Computed values

## gaseous butylphosphonic acid (BuPO3H2), C atom (bonded to 2 H, C and P), isolated molecule
HSE06 ΔSCF on r²SCAN+rVV10 geometries results
binding energy Eb of the carbon 1s level with respect to the vacuum level on a scale anchored to one measured peak: 290.91 eV
C 1s chemical shift referenced to the carbon atom bonded to 4 H in the free CH4 molecule: 0.07 eV

## polar orthorhombic (Pca21) Hf0.5Zr0.5O2 with Cd on 6.25% of the cation sites and compensating vacancies on 3.12% of the O sites, stress-free, one quasi-random Hf15Zr15Cd2O62 cell, uniform polarization reversal with the polar and spacer layers swapping roles
DFT (PBEsol) results
remark: not checked against measurements
switching barrier Eb: 58.9 meV per formula unit
total energy change on polarization reversal with the dopant configuration frozen: 40.3 meV per formula unit
c-axis spontaneous polarization, half the polarization change on switching: 49.1 μC/cm2

## the gas-phase dissociation WF3(OH)⁺ → WF3 + OH⁺
ωB97M-V//ωB97X-D3(BJ) results
remark: not checked against measurements; a ground state's spin is unsure
dissociation energy at 0 K: 9.24 eV

## surface reaction H2* + I* → HI* + H* on the Al-terminated Al3Ta(110) surface
rev-vdW-DF2 results
remark: this method missed its lab check
Ea relative to separately adsorbed reactants: 1.59 eV